According to r2SCAN, a (001) thin film of RbNaMgO2 (around 9 Å in thickness, indices relative to the ordered structure's axes, outermost Rb exchanged for Tl) has an EA of 1.84 eV.

At the r²SCAN+rVV10 level, a sheet of Bi2Sb2S3Te3 shows an EA of 4.93 eV.

At the r2SCAN level, a (11-20) thin film of ordered Mg0.25Zn0.75Te (≈11 Å thick, Te → S substitution at the outermost Te sites) shows an EA of 3.06 eV.

According to r²SCAN+D3(BJ)-ATM, the (0 1 0) surface of SrCa2Te3 (space group Immm, No. 71) (16.1-Å-thick slab) has an EA of 2.67 eV.